alpha-Al2O3 (R-3c, rhombohedral), gallium substituting for aluminum paired with hafnium substituting for aluminum, charge 0, spin 1/2, about C3 symmetry, nucleus: Al with 6 O at 1.80 to 2.00 Å, 2.91 Å from the atom with the most spin, mean of 3 alike by DFT-HSE06 (remark: this charge is never the stable one; the isotropic part lacks core polarization) -> isotropic hyperfine parameter a for ²⁷Al -3.18 MHz, ²⁷Al anisotropic hyperfine constant b (A∥ = a + 2b) 0.52 MHz
w-AlN, titanium substituting for aluminum paired with yttrium substituting for aluminum, charge 0, spin 1/2, about Cs symmetry, nucleus: Al with 4 N at 1.84 to 1.91 Å, 3.22 Å from the atom with the most spin, mean of 2 alike by DD-PBE0 on HSE06 geometries (remark: the isotropic part lacks core polarization) -> isotropic hyperfine parameter a for ²⁷Al 1.93 MHz, ²⁷Al anisotropic hyperfine constant b (A∥ = a + 2b) 0.65 MHz